Simulation summary

[PBEsol] GaAlInP3 (P3m1, no. 156): elastic constant C13 = 42.03 GPa, elastic constant C33 = 153.4 GPa, elastic constant C44 = 36.19 GPa